{"formula": "titanium gallium nitride (Ti6GaN)", "sg": "R-3, no. 148", "xc": "mBEEF", "computed band gap [eV]": 0.0}
{"formula": "AgNCO", "sg": "Cmcm, no. 63", "case": "neutral missing nitrogen atom, 32-atom cell, chemical potentials of the pure elements", "xc": "r2SCAN+D3(BJ)", "formation energy [eV]": -0.8}
{"formula": "Mg2Cd3STe4", "sg": "Imm2, no. 44", "case": "(100)-oriented surface, 9.0 Å thick layer", "xc": "HSEsol", "computed band gap [eV]": 2.7}
{"formula": "intermetallic PtSn2", "sg": "P21/c, no. 14", "case": "(010)-oriented surface, 6.6 Å thick layer", "xc": "r2SCAN meta-GGA", "density of states within about 0.2 eV of the Fermi level [states/eV per atom]": 0.494}
{"formula": "Si5C7", "sg": "Pmm2, no. 25", "case": "bismuth incorporated on the silicon sublattice (site 4 of 5), on 1 of 20 sublattice sites", "xc": "r2SCAN meta-GGA", "lattice constant a [Å]": 2.969, "lattice constant b [Å]": 3.030, "lattice constant c [Å]": 13.46, "mean distance from the doped site to its 4 nearest neighbours [Å]": 2.179, "change in volume per atom [%]": 2.947}
{"formula": "KNaCdSnS4", "sg": "I-4, no. 82", "case": "gold incorporated on the cadmium sublattice, on 1 of 4 sublattice sites", "xc": "r2SCAN meta-GGA", "substitution energy [eV]": 2.0}
{"formula": "Au2CuSn4", "sg": "C2/m", "case": "(110) surface, 11.6 Å film", "xc": "GAM", "work function [eV]": 4.0}
{"formula": "intermetallic W2Al5", "sg": "P4/mbm, no. 127", "case": "(100)-oriented surface, 13.7 Å thick layer", "xc": "r2SCAN meta-GGA", "computed band gap [eV]": 0.0}
{"formula": "Al3B3P4As2", "sg": "P3m1, no. 156", "case": "neutral missing boron atom (next to 4 P), calculated in a cell of 48 atoms", "xc": "DFT (PBEsol)", "remark": "doubtful", "net spin moment of the cell [μB]": 0.333, "largest spin moment on one atom [μB]": 0.026}
{"formula": "Fe6Co5NiPt2", "sg": "Amm2", "xc": "EAM (force field)", "bulk modulus [GPa]": 205}
{"formula": "copper phosphide (CuP4)", "sg": "P21/c, no. 14", "case": "(010)-oriented surface, 9.7 Å thick layer", "xc": "MACE-MPA-0 (machine-learned potential)", "surface energy [J/m²]": 0.5}
{"formula": "intermetallic CoPt3Cu3", "sg": "R3m, no. 160", "case": "(11-20)-oriented surface, 5.3 Å thick layer", "xc": "MACE-MPA-0 (machine-learned potential)", "surface energy [J/m²]": 1.8}
{"formula": "intermetallic ZrTa5Ru6", "sg": "P2/m, no. 10", "xc": "DFT (PBEsol)", "bulk modulus [GPa]": 259}
{"formula": "Nb4SiC2P", "sg": "P-6m2, no. 187", "case": "tin incorporated on the silicon sublattice, on 1 of 4 sublattice sites", "xc": "r2SCAN meta-GGA", "density of states within about 0.4 eV of the Fermi level [states/eV per atom]": 0.367}
{"formula": "yttrium scandium silicide (YScSi)", "sg": "I4/mmm, no. 139", "case": "(100)-oriented surface, 8.3 Å thick layer", "xc": "r2SCAN meta-GGA", "density of states within about 0.2 eV of the Fermi level [states/eV per atom]": 1.284}
{"formula": "cesium lithium iridium bromide (Cs2LiIrBr6)", "sg": "P-3m1, no. 164", "case": "selenium incorporated on the bromine sublattice, on 1 of 18 sublattice sites", "xc": "DFT (PBEsol)", "net spin moment of the cell [μB]": 1, "largest spin moment on one atom [μB]": 0.345}
{"formula": "intermetallic Y5NiAu4", "sg": "P4/mmm, no. 123", "case": "(101)-oriented surface, 13.8 Å thick layer", "xc": "r2SCAN+rVV10", "work function [eV]": 3.6}
{"formula": "rubidium platinum phosphide (Rb4PtP2)", "sg": "C2/m, no. 12", "xc": "MACE-MPA-0 (machine-learned potential)", "volume [Å³ per atom]": 39}
{"formula": "intermetallic PtPd14Cu", "sg": "Amm2, no. 38", "case": "neutral platinum on the palladium site (site 1 of 7), 48-atom cell, chemical potentials of the pure elements", "xc": "DFT (PBEsol)", "formation energy [eV]": -0.1}
{"formula": "SnPbSeTe", "sg": "I-4m2, no. 119", "xc": "rSCAN", "reflectance at 589 nm [%]": 62.58, "refractive index at 589 nm": 5.225, "extinction coefficient at 589 nm": 4.135, "refractive index at 193 nm": 1.221, "extinction coefficient at 193 nm": 1.249}
{"formula": "lithium iron lead oxide (LiFePb2O6)", "sg": "R3, no. 146", "xc": "HSE06 hybrid DFT", "remark": "doubtful: the run may have ended in a false, metastable or unconverged electronic or spin state", "largest spin moment on one atom [μB]": 1.041}
{"formula": "Y2Ir3GaSi4", "sg": "C222", "xc": "r2SCAN meta-GGA", "density of states within about 0.4 eV of the Fermi level [states/eV per atom]": 0.441}
{"formula": "NdPd3S4", "sg": "Pm-3n", "case": "neutral H interstitial, 32-atom cell, from the pure elements", "xc": "DFT (PBEsol)", "formation energy [eV]": 0.3}
{"formula": "FeIr2", "sg": "C2/c", "xc": "r2SCAN meta-GGA", "density of states within about 0.4 eV of the Fermi level [states/eV per atom]": 0.952, "largest spin moment on one atom [μB]": 3.180}